* Mg-substituted polar orthorhombic ZrO2 with Mg on 3.12% of cation sites and 1.56% of the O sites vacant to compensate it, (001) film at -3% biaxial strain, one quasi-random Zr31MgO63 cell: r2SCAN+rVV10 mean Z* of Mg 2.27 e, mean Z* of Zr 5.35 e, mean Z* of O -2.67 e